Q: What does r²SCAN give for BiCu in P6₃/mmc, No. 194?
A: The volume is 21.3 Å³ per atom.

Q: What does LDA give for a (110)-oriented rutile titanium(IV) oxide surface (slab thickness = 12.9 Å)?
A: The mean distance to the nearest neighbour is 1.850 Å, the distance between the film's outermost nuclei is 12.36 Å and the shortest distance between two atoms is 1.776 Å.

Q: What does HSE06@PBE give for a sheet of CdCl2 in R-3m (5 layers)?
A: The electron affinity is 4.06 eV.

Q: What does LAK give for a freestanding sheet of ordered W₀.₅Mo₀.₅O₃ in Pmc2₁, No. 26 (N = 2 layers) (remark: doubtful)?
A: The ionization potential is 9.22 eV.

Q: What does PBEsol give for the (001) surface of Hf2NbN3 in Immm (14.2 Å film)?
A: The work function is 3.60 eV.

Q: What does PBE give for TaWGeSi3 in Amm2 (remark: doubtful: it includes the strain energy of another functional's geometry)?
A: The formation energy is -0.26 eV per atom.

Task: estimate the PBE result for a (110)-oriented FeCu₃ surface in P4/mmm, No. 123 (slab thickness = 3.6 Å).
Answer: calculated band gap 0.00 eV

Task: estimate the PBEsol result for neutral v_Ru in marcasite-type ruthenium diantimonide (24-atom simulation cell, Sb-rich chemical potentials).
Answer: formation energy 1.06 eV

Q: What does PBE+D3(BJ) give for N_S (site 2 of 3) in ordered WS₁.₅Se₀.₅ in P3m1, No. 156 (site fraction 1/12) (remark: doubtful)?
A: The net spin moment of the cell is 0.117 μB and the largest spin moment on one atom is 0.017 μB.

Task: estimate the PBE result for a (001) film of TaC (about 9 Å thick, with Ti for the outermost Ta).
Answer: density of states within about 0.2 eV of the Fermi level 0.267 states/eV per atom

Q: What does WC give for HfZr₄CN₄ in R3m, No. 160 (remark: doubtful: it includes the strain energy of another functional's geometry)?
A: The formation energy is -1.77 eV per atom.

Task: estimate the HSE06@PBE result for a (112̄0)-oriented ordered LiTa₀.₅Nb₀.₅O₃ surface in R3̄, No. 148 (slab thickness = 7.8 Å).
Answer: ionization potential 8.11 eV

Q: What does PBE give for neutral v_As in ordered AlP₀.₅As₀.₅ in P4̄m2, No. 115 (cell size N_atoms = 32)?
A: The mean outward shift of the defect site's first shell of neighbours is -0.266 Å and the largest shift of a host atom is 0.370 Å.

Task: estimate the PBEsol result for a (0001) film of HfSn2 (about 13 Å thick).
Answer: density of states within about 0.2 eV of the Fermi level 0.566 states/eV per atom

Task: estimate the PBEsol+D3(BJ) result for a sheet of InGaSe2 in P-3m1 (3 layers) (remark: doubtful).
Answer: electron affinity 4.49 eV

Task: estimate the r²SCAN result for the (110) surface of Pt2GeSi in Pmc21 (9.3 Å film).
Answer: work function 4.93 eV

Task: estimate the r²SCAN+rVV10 result for HfSSe in P3m1, No. 156 (remark: doubtful: it includes the strain energy of another functional's geometry).
Answer: formation energy -1.71 eV per atom

Task: estimate the PBEsol+D3(BJ) result for the (11-20) surface of ZnSiCS in R3m (4.9 Å film).
Answer: work function 4.48 eV

Task: estimate the r²SCAN+SOC result for a (100)-oriented LaSH surface in P4/nmm, No. 129 (slab thickness = 12.2 Å).
Answer: electron affinity 2.88 eV

Task: estimate the PW91 result for ordered Ga₀.₅Al₀.₅Sb₀.₅As₀.₅ in Cm, No. 8 (remark: doubtful: it includes the strain energy of another functional's geometry).
Answer: energy of mixing from GaAlSb2 and GaAlAs2 in the Cm structure 13.84 meV/atom

Task: estimate the PBEsol result for Sn_Nb (site 2 of 2) in TaNbN in Cm, No. 8 (16.7% Sn doping).
Answer: lattice constant a 5.328 Å, lattice constant b 9.180 Å, lattice constant c 4.949 Å, mean distance from the doped site to its 3 nearest neighbours 2.453 Å and change in volume per atom 2.229 %

Q: What does LAK give for Pb_Al in LuAl₃ in P6₃/mmc, No. 194 (site fraction 1/18) (remark: doubtful: it includes the strain energy of another functional's geometry)?
A: The substitution energy is 1.60 eV.

Task: estimate the PBEsol result for Zn_Ga in ScInGa₂O₆ in P3̄m1, No. 164 (site fraction 1/6).
Answer: substitution energy 2.86 eV

Q: What does r²SCAN give for a (112̄0)-oriented Al₂NP surface in R3m, No. 160 (slab thickness = 8.6 Å) (remark: doubtful: it includes the strain energy of another functional's geometry)?
A: The surface energy is 0.52 J/m².

Q: What does PBE give for the (11-20) surface of ScAlO3 in R3c (10.2 Å film)?
A: The surface energy is 1.46 J/m².

Q: What does PET-OMAD-S+D3(BJ) (machine-learned potential) give for ordered Cd₀.₂Zn₀.₈Se₀.₆Te₀.₄ in R3m, No. 160?
A: The lowest optical phonon at the zone centre (negative if imaginary) is 22.76 cm⁻¹.

Q: What does PBE give for Pd_Cu in cuprite red copper oxide (site fraction 1/32)?
A: The substitution energy is 0.46 eV.

Q: What does rev-vdW-DF2 give for a freestanding sheet of aluminium monoselenide (AlSe) in C2/m, No. 12 (N = 2 layers)?
A: The calculated smallest direct gap is 2.436 eV.

Task: estimate the PBE result for ordered Na₀.₅Li₀.₅NbO₃ in R3m, No. 160.
Answer: calculated band gap 2.58 eV

Q: What does LDA give for the (110) facet of osbornite (titanium(III) nitride) (slab thickness = 10.4 Å) (remark: doubtful: it includes the strain energy of another functional's geometry)?
A: The surface energy is 3.23 J/m².

Task: estimate the rev-vdW-DF2 result for the (100) facet of niobium diphosphide (NbP₂) in C2/m, No. 12 (slab thickness = 7.7 Å).
Answer: work function 4.04 eV

Q: What does LDA give for BiSbSTe₂ in R3m, No. 160?
A: The calculated band gap is 0.36 eV.